Computed values

crystal; space group; case; method; remark; result
CN adsorbate layer on the Si termination of TiSi(210) (axis convention b < c < a); -; surface cell area 0.97 nm²; RPBE//rev-vdW-DF2; not checked against measurements; "mean formation energy per adsorbate (1.0 per nm², against CH4(g), NH3(g) and H2(g)) 2.68 eV; mean formation energy per adsorbate (2.1 per nm², against CH4(g), NH3(g) and H2(g)) 2.75 eV; mean formation energy per adsorbate (3.1 per nm², against CH4(g), NH3(g) and H2(g)) 2.85 eV; mean formation energy per adsorbate (4.1 per nm², against CH4(g), NH3(g) and H2(g)) 2.83 eV; mean formation energy per adsorbate (6.2 per nm², against CH4(g), NH3(g) and H2(g)) 3.04 eV; mean formation energy per adsorbate (8.2 per nm², against CH4(g), NH3(g) and H2(g)) 3.20 eV"
H2O on Mo(110) with 10.7 preadsorbed F atoms per nm²; -; surface cell area 1.12 nm²; rev-vdW-DF2; "this method missed its lab check on clean surfaces; the layer has a lower arrangement that the search missed"; "adsorption energy (negative if bound) -0.97 eV; change in adsorption energy from the clean surface (positive if weaker) -0.29 eV"
Ta(NH3)I adsorbed on N-terminated ε-TaN(10-11); -; -; rev-vdW-DF2; this method missed its lab check; formation energy (against Ta(s), HI(g), NH3(g) and H2(g)) -2.76 eV
Nb-doped 2H-MoSe2 (P63/mmc, 12.5% of Mo sites substituted, 2.0×10²¹ cm⁻³); -; bulk layered material, ordered neutral dopants, lattice constants fixed at pristine r2SCAN+rVV10 values, SOC neglected; TASK on r2SCAN+rVV10 geometries; not checked against measurements; "energy of the conduction valley at 0.25 of the way from K to H relative to the band edge (undoped host) 0.032 eV; change on doping in the energy of the conduction valley at 0.25 of the way from K to H relative to the band edge 0.046 eV; depth of the valence valley at K below the valence band edge (undoped host) 0.330 eV; change on doping in the depth of the valence valley at K below the valence band edge 0.058 eV"
amorphous SiO2 with 4.1 OH/nm²; -; "reaction O-[C3H9Si]* + SiH(NMe2)3 → O-SiH(NMe2)2* + [C3H9Si]NMe2 (SiH(NMe2)3 = tris(dimethylamino)silane) at a full inhibitor layer of (dimethylamino)trimethylsilane (bound by SiMe3(NMe2) + H* → SiC3H9* + C2H7N; 2.8 per nm²), less one molecule per cell,, in-plane cell area 1.45 nm², pressure of the gas 10 Pa"; transition-state theory on rev-vdW-DF2//r2SCAN+rVV10; "not checked against measurements; one patch of a glass that a learned potential made; the slab has a lower form; with estimated vibrations"; "log10 of the net rate per site in s⁻¹, ignoring competing reactions (150 °C) -26.2; log10 of the net rate per site in s⁻¹, ignoring competing reactions (250 °C) -21.8; log10 of the net rate per site in s⁻¹, ignoring competing reactions (350 °C) -18.7"
ZnInGaO4; R3m; As substitutional on In, ordered supercell, charge state 0, isotropic average; PBEsol (partly with r2SCAN force constants) + T-matrix and Boltzmann transport; "the same calculation in r2SCAN missed its lab check; the real, disordered material conducts heat much less well"; threshold defect concentration (lowering the lattice thermal conductivity at 300 K by 10%) 4.3e+19 cm⁻³
TaC; Fm-3m; (111) facet, stepped cleavage, slab 15.5 Å thick, in-plane lattice vectors of 6.31 and 6.31 Å at 60° to each other, carbon atom 2.26 Å deeper than the top atom of one face; r2SCAN; -; "Bader charge -2.13 e; shortest C-Ta distance 2.218 Å"
2-atom silver cluster supported on monolayer HfS2 in the 1T phase; -; before reaction with the surface; PBEsol; the same calculation in r2SCAN+rVV10 missed its lab check; energy of the heaped or upright form less the flat-lying form 0.26 eV